DFT results

| Compound | Symmetry | Case | Method | Remark | Result |
|---|---|---|---|---|---|
| Ag$_2$Al$_2$TeSe$_3$ | C2 | - | r²SCAN+rVV10 | - | Ag root mean square displacement (1D RMSD) at 298 K 0.182 Å; Al root mean square displacement (1D RMSD) at 298 K 0.114 Å; Te root mean square displacement (1D RMSD) at 298 K 0.126 Å; Se root mean square displacement (1D RMSD) at 298 K 0.125 Å |
| intermetallic CoRu$_4$Ir$_4$ | I4/mmm | - | r²SCAN + spin-orbit coupling | - | m$_{orb}$(Ir) for M ∥ c 0.013 μ_B; orbital magnetic moment of cobalt with spins along the a axis 0.055 μ_B; orbital magnetic moment of iridium with spins along the a axis 0.015 μ_B |
| gold indium silicide (Au$_6$In$_2$Si) | R$\bar{3}$m | - | r²SCAN | - | electric field gradient V$_{zz}$ at Au -9.89 ×10²¹ V/m²; Au-site field-gradient asymmetry parameter 0.58; magnitude of the Au quadrupole coupling constant 131 MHz; highest nuclear quadrupole resonance frequency of gold 69.0 MHz |
| intermetallic MoPd$_4$Au | Pmmm | - | r²SCAN | - | Mo-site field-gradient asymmetry parameter 0.15; electric field gradient V$_{zz}$ at Au 2.45 ×10²¹ V/m²; Au-site field-gradient asymmetry parameter 0.10 |
| CaIrAl2 | Cmcm | - | r²SCAN | - | magnitude of the Ir quadrupole coupling constant 318 MHz; highest nuclear quadrupole resonance frequency of iridium 160 MHz |
| intermetallic Ni$_2$Pd$_3$Zn | Cmmm | - | r²SCAN | - | average Bader charge of Ni 0.30 e; average Bader charge of Pd -0.37 e; average Bader charge of Zn 0.50 e |
| calcium ruthenium oxide (CaRu$_2$O$_6$) | P$\bar{3}$1m | - | r²SCAN + spin-orbit coupling | - | m$_{orb}$(Ru) for M ∥ c -0.011 μ_B; m$_{orb}$(Ru) for M ∥ [1 $\bar{1}$ 0] -0.011 μ_B |
| amorphous Ti$_{0.7}$Zr$_{0.3}$O$_2$/InSb heterojunction | - | - | r²SCAN | a learned potential made the glass; this method failed its lab check | density ρ of the insulating film 3.788 g/cm3; insulator ε$_∞$ 4.519 |
| ThNBr | P4/nmm | Tm on Th's site, in the growth that favours it most | r²SCAN+rVV10 with HSE06 band edges | - | defect formation energy of the +2 charge state for E$_F$ at the valence band edge -0.12 eV |
| TiMn2 | P63/mmc | - | GGA-PBE | - | spin magnetic moment of Ti 0.00 μ_B; spin magnetic moment of Mn 0.00 μ_B |
| Sc5FeCu4 | P4/mmm | - | r²SCAN | - | Curie temperature T$_C$ 573 K; energy width of the spin-wave spectrum 614 meV |
| TiGeO$_4$ | Cmmm | Cl substituting for O (Cl$_{\mathrm{O}}$), 4h site at (0.2, 0, 0.5) | r²SCAN with HSE06 band edges | further charges may be stable | zero-phonon line energy E$_{ZPL}$ for capture of a hole by the defect with charge 0 2.75 eV; Franck–Condon shift for hole capture at charge 0 0.70 eV; mean phonon energy ħω for hole capture at q = 0 75 meV; S (Huang–Rhys, lower bound) for h⁺ capture at q = 0 9.3; classical energy barrier for hole capture by multiphonon emission at charge 0 1.51 eV; emission peak energy for radiative hole capture in charge state 0 2.05 eV |